CsSnBSe<sub>3</sub> (R3) was studied in HSE06, where its theoretical least direct gap equals 2.01 eV.
LaOF (P4<sub>2</sub>/mmc) was studied in HSE06, where its theoretical least direct gap equals 5.48 eV, its density equals 6.13 g/cm³ and its energy above competing phases equals 124 meV/atom. When LaOF (phase not stated) is measured, the density is 6.02 g/cm³.
RbFeF<sub>3</sub> (Pm-3m) was studied in r2SCAN, where its theoretical least direct gap equals 1.30 eV.
NaFeS<sub>2</sub> (I222) was studied in r2SCAN, where its theoretical least direct gap equals 1.58 eV.
BeB<sub>2</sub>O<sub>4</sub> (I-42d) was studied in HSE06, where its theoretical least direct gap equals 9.94 eV and its density equals 3.45 g/cm³.
Within r2SCAN, NaH<sub>4</sub>BO<sub>4</sub> (C2) is found to have a theoretical least direct gap of 6.06 eV.
Within PBE, Li<sub>2</sub>SO<sub>4</sub>·H<sub>2</sub>O (P2<sub>1</sub>) is found to have a theoretical least direct gap of 5.63 eV.
Within HSE06, KLaPdO<sub>3</sub> (C2/m) is found to have a theoretical least direct gap of 2.56 eV.
Within HSE06, Ra<sub>2</sub>ZrO<sub>4</sub> (I4/mmm) is found to have a theoretical least direct gap of 4.75 eV, a density of 8.13 g/cm³ and an energy above competing phases of -14 meV/atom.
Within HSE06, AgScSe<sub>2</sub> (P2<sub>1</sub>2<sub>1</sub>2<sub>1</sub>) is found to have a theoretical least direct gap of 1.67 eV.
Within HSE06, LiAlC (P4/nmm) is found to have a theoretical least direct gap of 3.75 eV.
RbSmS2 (R-3m) was studied in HSE06 (remark: 4f levels left out), where its theoretical least direct gap equals 3.64 eV.